Ta5Cu4Ge4 (I4/m) was studied in DFT-r2SCAN, where its absorption of a small sphere in water (400 to 700 nm) equals 13 μm²/μm³ and its absorption of a small sphere in water (700 to 1350 nm) equals 4.5 μm²/μm³.
Within r2SCAN+rVV10, C₃H₃O₃N₃ (C2/c, monoclinic) is found to have an electrons per atom (filled shells, N 2p) of 4.0 and a band centre from the valence band top (filled shells, N 2p) of -5.57 eV.